First-principles data

With r2SCAN meta-GGA, we obtain for monoclinic Ga1 Si1 Y2 (P2_1/m, No. 11) a mean energy of a set of vacancies of 2.30 eV. With r2SCAN meta-GGA, we obtain for ScIn2 (Cmmm) a mean energy of a set of vacancies of 0.81 eV. Calculations on cubic Al1 Co2 Zr1 (Fm-3m, No. 225) with r2SCAN meta-GGA yield a mean energy of a set of vacancies of 1.58 eV. Calculations on orthorhombic Al1 La1 Pt1 (Pnma, No. 62) with r2SCAN meta-GGA yield a mean energy of a set of vacancies of 1.36 eV. With r2SCAN meta-GGA, we obtain for Ni3Pd2 (R-3m) a mean energy of a set of vacancies of 1.27 eV. Calculations on C15 CaIr2 (Fd-3m, No. 227) with r2SCAN meta-GGA yield a mean energy of a set of vacancies of 1.87 eV. With r2SCAN meta-GGA, we obtain for ZrGe3 (Cmcm) a mean energy of a set of vacancies of 0.37 eV. With r2SCAN meta-GGA, we obtain for Zr3Fe4Si4 (Immm) a mean energy of a set of vacancies of 2.20 eV. Calculations on ScNiGa2 (Cmcm) with r2SCAN meta-GGA yield a mean energy of a set of vacancies of 1.84 eV. With r2SCAN meta-GGA, we obtain for Fe4Ni15Sn (P4/mmm) a mean energy of a set of vacancies of 0.54 eV. With DFT (PBEsol), we obtain for tetragonal Ir4 Ta11 (P4_2/mnm, No. 136) a mean energy of a set of vacancies of 2.91 eV. Calculations on rhombohedral Co5 Mg1 Ti4 (R-3m, No. 166) with r2SCAN+rVV10 yield a mean energy of a set of vacancies of 1.90 eV. With r2SCAN meta-GGA, we obtain for orthorhombic Fe5 Ti1 (Cmmm, No. 65) a mean energy of a set of vacancies of 1.74 eV. Calculations on orthorhombic Fe4 Ge2 Lu1 (Pnnm, No. 58) with r2SCAN meta-GGA yield a mean energy of a set of vacancies of 1.62 eV. Calculations on orthorhombic Al2 Ba1 Cu3 (Cmcm, No. 63) with r2SCAN meta-GGA yield a mean energy of a set of vacancies of 1.22 eV. With r2SCAN meta-GGA, we obtain for hexagonal La1 Ni1 Zn4 (P-6m2, No. 187) a mean energy of a set of vacancies of 0.83 eV. With r2SCAN meta-GGA, we obtain for monoclinic Co1 Ge2 Sc2 (C2/m, No. 12) a mean energy of a set of vacancies of 1.76 eV. Calculations on orthorhombic Cu1 Rh2 Sn2 (Pmma, No. 51) with r2SCAN+rVV10 yield a mean energy of a set of vacancies of 1.14 eV. Calculations on orthorhombic Ag6 In1 Sr2 (Cmcm, No. 63) with r2SCAN meta-GGA yield a mean energy of a set of vacancies of 0.79 eV. With r2SCAN meta-GGA, we obtain for CaPdAl (Pbcm) a mean energy of a set of vacancies of 1.47 eV. With r2SCAN meta-GGA, we obtain for monoclinic Pt1 Si2 Zr2 (C2/m, No. 12) a mean energy of a set of vacancies of 1.67 eV. With r2SCAN meta-GGA, we obtain for trigonal Cu1 Ga2 Sc3 (P-3m1, No. 164) a mean energy of a set of vacancies of 1.01 eV. With r2SCAN meta-GGA, we obtain for cubic Ac1 In2 Sr1 (Fm-3m, No. 225) a mean energy of a set of vacancies of 0.88 eV. Calculations on tetragonal Sc3 Si2 (P4/mbm, No. 127) with r2SCAN meta-GGA yield a mean energy of a set of vacancies of 1.79 eV.